Formula & Symmetry & Method & Volume per atom [Å³ per atom] \\
\hline
BGa$_{2}$P$_{3}$ & P3m1 & r2SCAN meta-GGA & 17.3 \\